Calculated properties

optB88-vdW run on BaI2 in No. 166 finished: formation enthalpy = -2.3 eV per atom [measured: BaI2 (Pnma): formation enthalpy = -602 kJ/mol, or -2.08 eV/atom (298 K)]
PBEsol run on Co2Ni2SiGe in No. 156 finished: formation enthalpy = -0.4 eV per atom
rSCAN run on PbHgTe2 in No. 166 finished: formation enthalpy = -0.2 eV per atom
MACE-MPA-0 (machine-learned potential) run on Fe5Ga3Al2 in C2/m finished: formation enthalpy = -0.2 eV per atom